Simulation summary

crystal, symmetry, system, method, WF [eV]
Al3Pd2Co(110) surface, P4/mmm, 4.1 Å film, PBEsol, 4.84
CaInAs, P4/nmm, "(110) surface, 11.7 Å film", WC, 4.20